Computed values

r²SCAN+rVV10 run on sulvanite-type Cu3VTe4, elements: metals (remark: another defect is cheaper) finished: lowest antisite pair formation energy = 2.24 eV
r²SCANh run on Y4BiTa11O36 (space group P-1, No. 2) finished: magnetization M = 0.0 μB/atom
DFT-r2SCAN run on HfNb3C3 (space group I4_132, No. 214) finished: density = 9.00 g/cm3, formation energy ΔE_cp relative to the most competing phases = 32 meV per atom, cohesion energy = 7.67 eV per atom, DOS(E_F) = 0.41 per eV per atom
DFT-r2SCAN run on OsBeSi (110) surface (space group Ama2, No. 40) finished: γ_surf = 2.8 J/m2